Relaxed structures from a DFT study of these cases:
- a regular Si-Si bond with added H and OH near the interface of SiO2 on Si0.75Ge0.25(001) strained to Si
- a regular Si-Si bond near the interface of SiO2 on Si0.75Ge0.25(001) strained to Si

They can include metastable forms and reference structures, such as a clean host or a free molecule. Learned potentials proposed many of the starting structures, and made any amorphous part.

A periodic cell (Ge20H8O70Si113, charge +2), relaxed in r2SCAN:
211
Lattice="10.8886 0 0 0 10.8886 0 0.5327 0.1803 30.2467" pbc="T T T"
O 2.808 8.199 0.145
O 8.33 2.711 0.251
Si 4.402 4.111 0.637
Si 1.643 7.107 0.565
Si 3.928 9.324 0.606
Si 1.263 1.292 0.698
Si 7.443 7.372 0.737
Si 9.131 9.098 0.722
Si 7.251 1.57 0.752
Si 9.44 3.788 0.824
Si 2.805 5.421 1.829
Si 2.818 0.046 1.949
Si 0.089 8.208 1.949
Si 5.578 8.207 1.922
Si 8.314 5.529 1.959
Si 5.685 2.77 2.054
Si 8.297 10.849 2.082
Si 0.056 2.63 2.173
Si 4.2 6.779 3.229
Si 4.215 1.402 3.301
Si 1.506 4.085 3.305
Si 1.469 9.556 3.314
Si 7.002 4.152 3.382
Si 9.703 6.81 3.354
Si 6.854 9.554 3.383
Si 9.617 1.285 3.491
Si 2.872 8.176 4.633
Si 2.883 2.764 4.688
Ge 0.144 5.42 4.744
Ge 5.532 5.455 4.722
Si 8.305 8.196 4.689
Si 8.316 2.759 4.767
Ge 0.127 10.822 4.817
Ge 5.511 10.914 4.768
Ge 1.53 1.392 6.111
Si 4.2 4.079 6.129
Ge 1.544 6.836 6.107
Ge 6.956 6.842 6.106
Si 4.162 9.499 6.11
Ge 6.937 1.407 6.151
Si 9.673 4.062 6.153
Si 9.619 9.482 6.169
Si 0.143 2.72 7.519
Si 5.558 2.761 7.527
Si 2.879 5.448 7.519
Si 8.312 5.439 7.486
Si 5.559 8.193 7.491
Si 11.019 8.156 7.513
Si 2.852 10.874 7.501
Si 8.302 10.891 7.528
Si 4.191 1.377 8.835
Si 9.661 1.375 8.884
Si 1.522 4.057 8.854
Si 6.962 4.098 8.859
Si 4.231 6.829 8.87
Si 9.657 6.793 8.851
Si 1.5 9.514 8.861
Si 6.927 9.527 8.861
Si 2.888 2.733 10.238
Si 8.331 2.778 10.238
Ge 11.011 5.394 10.226
Si 2.894 8.203 10.237
Si 8.298 8.157 10.198
Ge 5.531 10.904 10.23
Ge 5.589 5.441 10.267
Ge 11.004 10.849 10.267
Ge 1.55 1.351 11.643
Ge 6.919 1.436 11.598
Si 4.232 4.056 11.649
Ge 1.557 6.77 11.588
Si 9.614 9.452 11.619
Si 9.669 4.082 11.686
Ge 6.991 6.825 11.687
Si 4.215 9.542 11.666
Si 10.995 8.057 12.933
Si 8.23 10.864 12.9
Si 11.066 2.723 12.999
Si 2.936 5.434 13.016
Si 5.603 8.229 13.025
Si 5.58 2.77 13.08
Si 8.352 5.452 13.107
Si 2.889 10.885 13.088
Si 9.597 1.33 14.198
Si 1.571 4.066 14.344
Si 1.456 9.399 14.256
Si 4.257 6.875 14.356
Si 6.939 9.594 14.404
Si 4.26 1.382 14.458
Si 6.969 4.123 14.461
Si 9.726 6.795 14.494
Si 10.508 10.376 15.281
Si 8.714 8.644 15.628
Si 8.303 2.603 15.674
Si 2.746 8.084 15.704
Si 2.975 2.825 15.787
Ge 11.09 5.325 15.836
Ge 5.732 5.688 15.812
Ge 5.568 10.883 15.916
O 11.101 0.103 16.835
O 2.071 1.957 16.895
Si 10.013 3.506 16.951
Si 3.869 9.598 17.039
Si 4.165 4.447 17.07
Si 7.262 1.146 17.185
Si 1.796 6.468 17.168
Si 0.569 1.721 17.421
O 2.991 5.451 17.629
Ge 6.768 7.119 17.599
H 11.106 10.301 17.551
H 2.926 10.545 17.692
O 8.379 10.929 17.711
Si 8.744 9.348 17.898
H 9.645 3.846 18.342
O 4.99 3.869 18.339
O 10.313 8.934 18.26
O 6.816 1.994 18.495
O 1.17 7.047 18.554
Si 5.104 8.54 18.657
O 0.451 1.302 18.954
O 9.548 6.443 19.118
Si 6.299 3.381 19.155
O 7.51 4.472 19.163
Si 10.696 7.602 19.211
O 8.11 8.906 19.334
Si 7.977 6.03 19.43
O 5.693 9.859 19.499
H 7.297 9.391 19.574
O 4.512 7.539 19.801
Si 10.919 1.206 20.513
O 5.799 3.095 20.644
O 9.307 1.068 20.721
O 10.991 8.113 20.702
O 7.789 6.298 21.021
Si 5.523 10.385 21.056
O 0.695 10.716 21.054
O 4.603 0.799 21.167
O 0.581 2.554 21.162
O 3.206 2.975 21.277
Si 4.451 7.632 21.434
O 7.021 10.742 21.512
Si 4.67 2.375 21.552
Si 10.922 9.385 21.715
O 1.518 4.921 21.79
O 2.947 7.234 21.838
Si 8.55 0.189 21.878
O 4.838 9.157 21.853
Si 1.762 3.311 21.955
O 9.362 9.688 22.029
O 5.492 6.624 22.124
Si 6.992 6.105 22.432
Si 2.283 6.027 22.689
O 6.988 4.551 22.896
O 5.175 2.587 23.07
O 0.823 9.065 23.071
O 8.607 1.016 23.247
O 3.489 5.226 23.407
O 1.643 2.754 23.456
O 7.613 6.998 23.627
O 1.329 6.622 23.836
Si 6.205 3.535 23.899
H 2.112 3.183 24.181
Si 0.629 8.008 24.281
O 9.962 7.714 24.47
Si 8.057 1.22 24.749
O 7.183 2.582 24.751
O 5.38 4.431 24.961
Si 3.932 5.131 24.952
Si 8.525 7.216 24.951
O 7.168 10.803 25.154
O 2.784 4.181 25.596
O 4.007 6.599 25.603
O 1.254 8.588 25.63
O 9.332 1.429 25.719
O 8.658 5.802 25.743
O 7.937 8.37 25.93
O 5.418 8.846 25.968
H 2.777 10.576 26.029
Si 6.867 9.564 26.165
O 0.744 2.699 26.41
Si 4.523 7.689 26.686
Si 2.115 9.45 26.695
Si 10.136 2.238 26.862
Si 2.022 3.562 26.881
O 9.319 3.602 27.201
Si 8.933 5.18 27.213
O 3.236 8.436 27.324
O 3.084 2.604 27.627
O 5.234 4.18 27.675
O 6.927 10.2 27.66
O 1.624 4.802 27.826
O 5.389 6.86 27.789
O 1.121 10.022 27.837
O 10.155 6.027 27.897
O 5.373 1.473 27.967
O 10.305 1.201 28.104
O 7.578 5.352 28.073
Si 4.548 2.828 28.268
Si 5.997 5.461 28.341
Si 6.146 0.254 28.712
Si 0.555 5.556 28.765
Si 10.99 10.798 28.813
O 9.891 9.746 29.395
O 1.346 6.771 29.488
O 5.088 10.218 29.523
H 7.698 7.312 29.55
O 7.211 0.948 29.706
O 10.902 4.489 29.845
H 2.321 2.393 29.936
O 4.417 3.107 29.864
O 5.755 5.377 29.952
O 0.867 0.378 30.158

A periodic cell (Ge20H8O70Si113, charge +2), relaxed in r2SCAN:
211
Lattice="10.8886 0 0 0 10.8886 0 0.5327 0.1803 30.2467" pbc="T T T"
O 2.837 8.206 0.149
O 8.348 2.724 0.247
Si 4.399 4.113 0.633
Si 1.679 7.115 0.59
Si 3.958 9.326 0.621
Si 1.29 1.272 0.685
Si 9.154 9.095 0.738
Si 7.271 1.578 0.751
Si 9.463 3.785 0.845
Si 7.463 7.379 0.751
Si 2.824 5.426 1.84
Si 5.598 8.211 1.934
Si 2.846 0.052 1.95
Si 5.693 2.772 2.037
Si 8.335 5.532 1.959
Si 0.111 8.211 1.956
Si 8.311 10.856 2.074
Si 0.074 2.609 2.168
Si 4.218 6.786 3.243
Si 4.23 1.413 3.308
Si 1.516 4.082 3.306
Si 1.487 9.568 3.32
Si 7.009 4.16 3.376
Si 9.716 6.816 3.361
Si 6.87 9.564 3.389
Si 9.631 1.282 3.5
Si 2.886 8.188 4.628
Si 2.897 2.776 4.69
Ge 0.154 5.423 4.741
Ge 5.549 5.459 4.72
Si 8.316 8.204 4.687
Ge 5.525 0.035 4.767
Si 8.328 2.768 4.751
Ge 0.143 10.831 4.819
Ge 1.534 1.412 6.12
Ge 6.946 1.427 6.148
Si 4.21 4.097 6.134
Ge 1.551 6.852 6.102
Ge 6.959 6.856 6.112
Si 4.168 9.517 6.112
Si 9.674 4.074 6.152
Si 9.629 9.492 6.167
Si 0.144 2.744 7.524
Si 5.568 2.777 7.523
Si 8.315 5.45 7.485
Si 2.887 5.469 7.511
Si 0.134 8.17 7.505
Si 5.56 8.211 7.491
Si 2.859 10.893 7.498
Si 8.313 10.908 7.513
Si 4.195 1.404 8.834
Si 9.662 6.808 8.844
Si 6.935 9.554 8.85
Si 9.655 1.395 8.884
Si 1.531 4.088 8.855
Si 6.968 4.109 8.87
Si 4.224 6.855 8.877
Si 1.496 9.536 8.856
Si 2.898 2.766 10.236
Ge 11.015 5.419 10.225
Si 2.872 8.227 10.24
Si 8.307 8.183 10.178
Ge 5.545 10.933 10.213
Si 8.326 2.779 10.26
Ge 5.587 5.462 10.257
Ge 11.015 10.888 10.259
Ge 1.547 1.4 11.648
Ge 6.889 1.454 11.642
Ge 1.523 6.811 11.615
Si 9.606 9.502 11.594
Si 4.2 9.598 11.636
Si 4.228 4.1 11.659
Si 9.688 4.088 11.681
Ge 6.996 6.852 11.66
Si 10.952 8.133 12.941
Si 8.224 10.862 12.913
Si 11.081 2.758 13.043
Si 2.895 5.449 13.023
Si 5.571 8.253 12.96
Si 5.549 2.813 13.117
Si 8.361 5.461 13.062
Si 2.918 10.962 13.083
Si 9.54 1.365 14.197
Si 1.5 9.424 14.212
Si 4.234 6.918 14.305
Si 1.601 4.084 14.434
Si 7.006 4.144 14.449
Si 9.722 6.801 14.45
Si 6.869 9.6 14.366
Si 4.204 1.488 14.551
Si 11.066 10.934 15.308
Si 8.373 2.688 15.723
Ge 5.712 5.708 15.728
Si 2.801 8.174 15.684
Si 8.345 8.29 15.662
Ge 11.126 5.437 15.832
Ge 5.585 10.964 15.88
Si 3.072 3.017 16.011
O 1.084 1.024 16.21
H 10.575 10.155 16.676
Si 10.085 3.656 16.988
Si 3.828 9.771 17.009
Si 1.827 6.614 17.149
Ge 6.651 7.48 17.097
Si 7.277 1.199 17.161
Si 4.252 4.657 17.167
Si 9.224 9.628 17.293
Si 0.814 2.05 17.459
O 2.331 2.644 17.492
H 2.876 10.724 17.63
O 3.064 5.678 17.697
O 8.364 10.936 17.682
H 9.623 4.007 18.336
O 5.166 4.174 18.434
O 1.093 7.312 18.431
O 6.764 2.039 18.453
Si 5.173 8.78 18.542
O 9.792 8.836 18.574
O 11.212 1.157 18.719
O 7.228 6.831 19.025
Si 6.36 3.406 19.221
O 9.717 6.282 19.308
Si 10.65 7.624 19.281
O 7.686 4.349 19.394
H 6.326 6.846 19.429
O 5.879 9.971 19.405
O 4.807 7.598 19.649
Si 8.269 5.792 19.83
Si 10.957 1.245 20.33
O 9.372 1.214 20.707
O 5.822 3.049 20.675
O 11.078 8.149 20.735
O 0.718 2.64 20.786
Si 5.668 10.432 20.965
O 0.731 10.791 20.971
O 4.608 0.743 21.093
O 3.259 2.956 21.292
Si 4.675 7.636 21.305
O 8.198 6.031 21.408
O 7.08 10.946 21.496
Si 4.69 2.298 21.553
O 1.65 4.999 21.595
O 3.164 7.241 21.669
Si 10.956 9.479 21.673
Si 8.62 0.315 21.848
Si 1.77 3.374 21.773
O 5.081 9.136 21.751
O 5.729 6.568 21.889
O 9.374 9.768 21.882
Si 2.404 6.088 22.532
Si 7.079 5.997 22.596
O 6.914 4.465 23.05
O 5.182 2.433 23.081
O 0.781 9.205 23.08
O 8.708 1.048 23.269
O 1.4 2.865 23.251
O 3.554 5.28 23.336
O 1.403 6.736 23.603
O 7.513 6.95 23.814
H 1.781 3.273 24.039
Si 6.129 3.393 23.984
Si 0.633 8.03 24.193
O 9.972 7.646 24.359
Si 8.106 1.171 24.767
O 7.142 2.47 24.822
Si 3.876 5.11 24.911
O 5.222 4.237 25.01
Si 8.585 7.187 25.022
O 7.274 10.705 25.115
O 2.618 4.269 25.495
O 4.07 6.563 25.568
O 1.245 8.509 25.588
O 9.349 1.416 25.762
O 8.77 5.77 25.784
O 5.513 8.784 25.947
H 2.73 10.531 25.942
O 8.061 8.349 26.023
Si 6.945 9.522 26.185
O 0.747 2.691 26.407
Si 2.108 9.401 26.64
Si 4.57 7.659 26.658
Si 2.017 3.587 26.839
Si 10.157 2.22 26.905
O 3.269 8.422 27.247
O 9.346 3.582 27.269
Si 8.987 5.166 27.274
O 3.153 2.657 27.502
O 6.947 10.216 27.648
O 5.324 4.173 27.678
O 1.651 4.788 27.84
O 5.406 6.847 27.789
O 1.123 9.968 27.791
O 5.372 1.466 27.975
O 10.198 6.021 27.953
O 10.358 1.177 28.129
O 7.621 5.384 28.097
Si 4.575 2.845 28.242
Si 6.038 5.465 28.362
Si 6.166 0.259 28.717
Si 0.606 5.546 28.806
Si 11.033 10.751 28.812
O 9.923 9.72 29.4
O 1.403 6.766 29.502
O 5.126 10.209 29.531
H 7.71 7.337 29.563
O 7.238 0.964 29.691
O 4.385 3.144 29.829
H 2.316 2.371 29.902
O 10.959 4.478 29.882
O 5.773 5.382 29.965
O 0.949 0.312 30.139

A periodic cell (Ge20H8O70Si113, charge +1, net moment 1 μB), relaxed in r2SCAN:
211
Lattice="10.8886 0 0 0 10.8886 0 0.5327 0.1803 30.2467" pbc="T T T"
O 2.827 8.211 0.147
O 8.326 2.725 0.248
Si 4.386 4.092 0.619
Si 1.677 7.112 0.591
Si 3.947 9.331 0.618
Si 1.271 1.267 0.669
Si 7.257 1.569 0.748
Si 9.146 9.077 0.735
Si 7.445 7.376 0.753
Si 9.43 3.788 0.866
Si 2.818 5.417 1.827
Si 2.826 0.053 1.943
Si 5.582 8.213 1.93
Si 5.667 2.752 2.03
Si 8.301 5.531 1.97
Si 0.099 8.197 1.955
Si 8.303 10.848 2.062
Si 0.057 2.603 2.159
Si 4.199 6.785 3.233
Si 4.206 1.406 3.308
Si 1.499 4.081 3.292
Si 1.466 9.567 3.312
Si 6.973 4.153 3.371
Si 9.695 6.812 3.361
Si 6.856 9.568 3.381
Si 9.614 1.278 3.491
Si 2.866 8.187 4.618
Si 2.874 2.777 4.681
Si 8.305 2.766 4.738
Ge 0.137 5.42 4.733
Ge 5.521 5.459 4.713
Si 8.297 8.207 4.68
Ge 5.508 0.033 4.761
Ge 0.123 10.829 4.811
Ge 1.51 1.416 6.108
Ge 6.925 1.431 6.141
Si 4.182 4.1 6.126
Si 9.649 4.074 6.138
Ge 1.529 6.855 6.093
Ge 6.933 6.861 6.096
Si 4.147 9.515 6.101
Si 9.606 9.496 6.16
Si 11.007 2.747 7.51
Si 5.545 2.785 7.511
Si 2.863 5.474 7.503
Si 8.288 5.457 7.464
Si 5.537 8.212 7.48
Si 11 8.175 7.494
Si 2.836 10.897 7.48
Si 8.292 10.913 7.505
Si 4.17 1.408 8.815
Si 1.502 4.095 8.841
Si 9.63 6.815 8.823
Si 1.473 9.546 8.841
Si 6.91 9.557 8.836
Si 9.632 1.404 8.874
Si 6.94 4.126 8.853
Si 4.2 6.861 8.867
Si 2.872 2.77 10.215
Si 8.297 2.797 10.237
Ge 10.979 5.428 10.199
Si 2.847 8.237 10.224
Si 8.282 8.189 10.166
Ge 5.518 10.938 10.192
Ge 10.994 10.898 10.248
Ge 5.564 5.475 10.253
Ge 1.527 1.413 11.637
Ge 6.86 1.473 11.604
Si 4.194 4.104 11.639
Ge 1.479 6.825 11.58
Si 9.58 9.515 11.578
Si 4.175 9.609 11.62
Si 9.655 4.104 11.663
Ge 6.968 6.873 11.657
Si 10.928 8.146 12.926
Si 8.189 10.887 12.873
Si 11.051 2.773 13.019
Si 2.844 5.461 12.978
Si 5.545 8.282 12.956
Si 2.897 0.083 13.073
Si 5.518 2.809 13.09
Si 8.336 5.477 13.053
Si 9.523 1.368 14.163
Si 4.186 6.913 14.247
Si 1.479 9.438 14.2
Si 6.853 9.653 14.346
Si 1.556 4.107 14.409
Si 6.965 4.143 14.411
Si 9.682 6.843 14.441
Si 4.182 1.492 14.548
Si 11.026 10.927 15.303
Ge 5.664 5.714 15.641
Si 8.262 8.309 15.627
Si 8.357 2.7 15.678
Si 2.795 8.182 15.652
Ge 11.084 5.46 15.819
Ge 5.573 0.104 15.9
Si 3.03 3.034 15.977
O 1.037 1.026 16.203
H 10.508 10.131 16.613
Si 10.038 3.677 16.977
Si 3.9 9.682 17.024
Si 4.23 4.668 17.105
Si 1.809 6.631 17.118
Ge 6.772 7.262 17.093
Si 7.29 1.25 17.172
Si 9.157 9.605 17.29
Si 0.777 2.062 17.444
O 2.289 2.664 17.457
O 3.045 5.687 17.648
H 2.944 10.598 17.707
O 8.361 10.959 17.684
H 9.515 4.041 18.303
O 5.113 4.149 18.376
O 1.096 7.319 18.413
O 6.889 2.182 18.45
Si 5.305 8.609 18.481
O 9.805 8.826 18.542
O 11.213 1.17 18.719
Si 6.379 3.546 19.185
O 7.571 4.652 19.335
Si 10.673 7.646 19.293
O 5.953 9.878 19.31
O 9.804 6.282 19.482
O 7.519 7.302 19.741
O 4.837 7.541 19.666
H 6.568 7.164 19.852
Si 8.321 5.921 20.045
Si 10.997 1.289 20.329
O 9.421 1.271 20.733
O 0.773 2.69 20.743
O 5.873 3.143 20.651
O 11.157 8.24 20.708
Si 5.737 10.407 20.838
O 4.708 0.759 20.905
O 0.789 10.864 21.011
O 3.316 2.934 21.268
Si 4.748 7.635 21.308
O 7.138 10.939 21.389
Si 4.765 2.284 21.463
O 1.738 5.018 21.568
O 8.318 5.717 21.646
Si 1.837 3.392 21.736
O 3.24 7.268 21.726
O 5.143 9.158 21.699
Si 11.014 9.535 21.676
Si 8.645 0.34 21.826
O 5.809 6.58 21.929
O 9.434 9.817 21.901
Si 2.458 6.101 22.532
Si 7.096 5.936 22.698
O 5.243 2.309 23.006
O 0.816 9.219 23.092
O 1.448 2.88 23.213
O 8.645 1.067 23.258
O 6.771 4.473 23.265
O 3.579 5.271 23.359
O 1.423 6.735 23.584
O 7.527 6.948 23.877
H 1.741 3.338 24.008
Si 6.032 3.273 24.042
Si 0.661 8.029 24.183
O 10.003 7.646 24.384
Si 8.083 1.132 24.77
O 7.064 2.381 24.895
Si 3.825 5.042 24.934
O 4.996 3.953 25.07
Si 8.623 7.169 25.052
O 7.314 10.63 25.116
O 2.467 4.358 25.502
O 4.165 6.461 25.61
O 1.287 8.492 25.582
O 9.341 1.404 25.745
O 8.811 5.735 25.79
O 5.548 8.727 25.958
H 2.786 10.5 25.986
O 8.106 8.307 26.09
Si 6.976 9.472 26.204
O 0.747 2.647 26.431
Si 4.612 7.603 26.674
Si 2.145 9.361 26.651
Si 1.997 3.576 26.842
Si 10.148 2.182 26.904
O 3.295 8.356 27.241
O 9.355 3.549 27.29
Si 9.021 5.14 27.279
O 3.205 2.676 27.41
O 5.403 4.162 27.679
O 6.948 10.195 27.655
O 5.448 6.835 27.837
O 1.151 9.924 27.802
O 1.668 4.709 27.931
O 10.245 5.998 27.929
O 5.378 1.455 27.962
O 10.343 1.117 28.111
O 7.674 5.385 28.125
Si 4.601 2.85 28.202
Si 6.09 5.451 28.388
Si 6.164 0.248 28.71
Si 0.618 5.531 28.829
Si 11.039 10.707 28.803
O 9.931 9.676 29.392
O 1.413 6.766 29.495
O 5.113 10.21 29.525
H 7.696 7.343 29.563
O 7.235 0.955 29.685
O 4.361 3.155 29.784
H 2.296 2.356 29.874
O 10.925 4.51 29.922
O 5.81 5.35 29.986
O 0.938 0.294 30.131

A periodic cell (Ge20H8O70Si113), relaxed in r2SCAN:
211
Lattice="10.8886 0 0 0 10.8886 0 0.5327 0.1803 30.2467" pbc="T T T"
O 2.807 8.213 0.139
O 8.321 2.726 0.248
Si 4.415 4.121 0.648
Si 1.646 7.12 0.581
Si 3.928 9.337 0.613
Si 1.277 1.319 0.708
Si 7.454 7.398 0.75
Si 9.145 9.121 0.744
Si 7.25 1.581 0.77
Si 9.43 3.802 0.832
Si 2.809 5.43 1.826
Si 5.579 8.225 1.924
Si 2.824 0.062 1.951
Si 8.318 5.547 1.963
Si 0.098 8.222 1.962
Si 5.691 2.784 2.066
Si 8.298 10.867 2.092
Si 0.044 2.641 2.172
Si 4.204 6.792 3.236
Si 4.216 1.415 3.315
Si 1.504 4.095 3.308
Si 1.478 9.575 3.328
Si 7.008 4.171 3.395
Si 9.703 6.824 3.368
Si 6.854 9.567 3.395
Si 9.619 1.3 3.508
Si 2.878 8.19 4.634
Si 2.88 2.778 4.693
Ge 5.535 5.469 4.724
Si 8.301 8.207 4.698
Ge 5.513 0.038 4.777
Si 8.321 2.776 4.77
Ge 0.146 5.432 4.75
Ge 0.137 10.845 4.82
Ge 1.53 1.414 6.134
Si 4.198 4.095 6.132
Ge 1.546 6.855 6.112
Ge 6.947 6.855 6.126
Si 4.162 9.512 6.124
Ge 6.941 1.427 6.158
Si 9.671 4.077 6.167
Si 9.625 9.503 6.164
Si 0.138 2.742 7.54
Si 5.558 2.778 7.525
Si 8.308 5.449 7.501
Si 2.882 5.464 7.515
Si 5.552 8.207 7.511
Si 11.015 8.181 7.506
Si 2.853 10.888 7.511
Si 8.314 10.908 7.521
Si 4.202 1.393 8.84
Si 9.654 6.825 8.847
Si 9.656 1.388 8.903
Si 1.524 4.092 8.866
Si 6.957 4.099 8.88
Si 4.214 6.839 8.893
Si 1.492 9.529 8.871
Si 6.946 9.546 8.856
Si 2.896 2.753 10.229
Ge 11.013 5.448 10.22
Si 8.306 8.181 10.209
Ge 5.562 10.919 10.215
Si 8.313 2.768 10.269
Ge 5.589 5.457 10.277
Si 2.86 8.207 10.258
Ge 11.004 10.865 10.283
Ge 1.561 1.38 11.64
Si 9.661 4.132 11.648
Si 9.608 9.479 11.648
Si 4.233 9.556 11.621
Ge 6.919 1.406 11.665
Si 4.222 4.078 11.657
Ge 1.494 6.819 11.662
Ge 6.988 6.851 11.694
Si 11.058 2.787 12.941
Si 2.908 5.449 13.021
Si 10.943 8.132 13.043
Si 5.579 8.248 13.016
Si 8.244 10.835 12.989
Si 2.95 10.903 13.036
Si 5.564 2.783 13.093
Si 8.366 5.481 13.099
Si 9.636 1.404 14.147
Si 1.542 9.472 14.241
Si 1.547 4.072 14.343
Si 6.979 4.138 14.432
Si 4.239 6.883 14.351
Si 4.25 1.39 14.478
Si 6.913 9.525 14.471
Si 9.634 6.839 14.583
Si 10.838 10.713 15.32
H 9.811 9.659 15.538
Si 8.356 2.665 15.641
Si 2.763 8.118 15.714
Si 2.95 2.833 15.805
Ge 11.08 5.363 15.81
Ge 5.67 5.623 15.768
Ge 5.59 10.907 15.921
Si 8.165 8.178 15.961
O 0.381 0.352 16.794
Si 10.049 3.558 16.952
Si 4.154 4.421 16.996
Si 7.349 1.17 17.128
O 2.158 2.171 17.101
Si 1.806 6.466 17.149
Si 3.89 9.623 17.056
Si 0.621 1.799 17.471
Ge 6.717 7.038 17.493
O 8.532 0.115 17.586
O 3.016 5.453 17.584
H 2.948 10.567 17.712
Si 8.889 9.413 17.793
O 10.386 8.857 18.166
O 4.998 3.828 18.256
H 9.592 3.957 18.296
O 6.863 1.973 18.465
O 1.172 6.943 18.57
Si 5.13 8.486 18.613
O 0.437 1.53 19.036
Si 6.29 3.351 19.098
O 9.516 6.415 19.079
Si 10.682 7.567 19.138
O 7.485 4.451 19.181
O 8.18 9.012 19.22
Si 7.941 6.025 19.353
H 7.347 9.469 19.424
O 5.714 9.798 19.494
O 4.527 7.494 19.773
Si 10.873 1.201 20.527
O 5.74 3.057 20.576
O 9.257 1.034 20.717
O 10.953 8.053 20.655
O 7.728 6.34 20.949
Si 5.507 10.331 21.033
O 0.641 10.666 20.965
O 4.589 0.751 21.141
O 3.156 2.899 21.288
O 0.505 2.441 21.395
Si 4.425 7.592 21.392
Si 4.643 2.33 21.506
Si 10.889 9.336 21.634
O 6.981 10.698 21.561
O 2.923 7.159 21.785
O 4.781 9.121 21.83
Si 8.526 0.133 21.864
O 1.482 4.836 21.855
Si 1.746 3.228 22.038
O 9.335 9.631 22.003
O 5.465 6.615 22.138
Si 6.982 6.111 22.372
Si 2.266 5.983 22.679
O 6.989 4.55 22.833
O 5.179 2.574 23.018
O 0.809 9.041 22.995
O 8.631 0.946 23.247
O 3.483 5.209 23.411
O 1.749 2.711 23.562
O 7.63 6.979 23.583
Si 6.212 3.527 23.831
O 1.332 6.619 23.826
H 2.245 3.187 24.236
Si 0.631 8.017 24.228
O 9.968 7.725 24.463
Si 8.073 1.22 24.725
O 7.205 2.583 24.682
O 5.401 4.413 24.92
Si 3.964 5.134 24.94
Si 8.524 7.218 24.913
O 7.169 10.828 25.18
O 2.825 4.21 25.636
O 4.063 6.607 25.574
O 1.273 8.631 25.559
O 9.345 1.458 25.698
O 8.664 5.814 25.726
O 7.92 8.37 25.89
O 5.412 8.876 25.994
H 2.803 10.588 26.049
Si 6.872 9.575 26.172
O 0.758 2.729 26.427
Si 4.527 7.695 26.682
Si 2.112 9.454 26.668
Si 10.144 2.256 26.852
Si 2.043 3.582 26.902
O 9.319 3.618 27.188
Si 8.941 5.198 27.199
O 3.211 8.414 27.295
O 3.101 2.611 27.641
O 5.256 4.184 27.668
O 6.949 10.195 27.674
O 5.384 6.866 27.793
O 1.095 10.011 27.796
O 1.643 4.816 27.852
O 10.173 6.037 27.876
O 5.392 1.473 27.958
O 10.306 1.208 28.084
O 7.587 5.379 28.059
Si 4.572 2.831 28.27
Si 6.007 5.471 28.342
Si 6.158 0.255 28.721
Si 0.556 5.569 28.776
Si 11.003 10.811 28.8
O 9.91 9.776 29.413
O 1.335 6.787 29.503
O 5.087 10.222 29.517
H 7.715 7.34 29.56
O 7.211 0.955 29.718
O 10.882 4.498 29.836
O 4.455 3.11 29.862
O 5.768 5.382 29.95
H 2.346 2.456 29.984
O 0.93 0.41 30.102
